{"compound": "strontium indium aluminum selenide (SrInAlSe₄)", "space_group": "P4/nbm", "method": "r²SCAN", "static dielectric constant": 9.3}
{"compound": "lead zinc telluride (Pb₃Zn₂Te₅)", "space_group": "I4̄m2", "method": "HSE", "calculated band gap [eV]": 0.79}
{"compound": "Nb₂Mo intermetallic", "space_group": "P4/mmm", "method": "r2SCAN+SOC", "volume [Å³ per atom]": 17.1}
{"compound": "silver potassium hydride (AgKH₂)", "space_group": "R3m", "method": "r²SCAN", "volume [Å³ per atom]": 14.5}